Calculated properties

When Cu2Se2Sr (space group P-3m1, no. 164) is calculated with r2SCAN, the formation energy per atom is -0.98 eV per atom.
We ran r2SCAN on MoSe4Sr (space group I41/a, no. 88) and found that its formation energy per atom is -0.92 eV per atom.
We ran AM05 on BaCaGeS4 (space group P21/m) (remark: doubtful: it includes the strain energy of another functional's geometry) and found that its formation energy per atom is -1.38 eV per atom.
When Ni2ScTi (space group P4/mmm, no. 123) is calculated with r²SCAN+rVV10, the formation energy per atom is -0.43 eV per atom.